Calculated properties

r²SCAN+rVV10+SOC run on Pd3Mo (R-3m), (11-20)-oriented surface, 11.0 Å thick film finished: electron work function = 4.56 eV